compound, case, theory, remark, quadrupole coupling C_Q of ¹¹⁵In [MHz]
amorphous InGaZnO4, "In atom (bonded to 6 O; 3.94 Å from the defect) at an O vacancy holding one H (charge -1; as H on metal; the missing O was bonded to 1 In, 1 Ga and 1 Zn; nearest metals Ga at 1.8 Å, Zn at 2.1 Å, In at 2.6 Å, Zn at 2.7 Å and Zn at 3.3 Å)", HSE06 on r2SCAN geometries, "such values missed their lab check, which had only other elements; a learned potential made the glass; it may ionize in a larger cell; metals trap two of the electrons, and in HSE06 such forms are almost never as stable as charge +1; includes a lasting rearrangement of the glass; the sign means little, as η is near 1", -224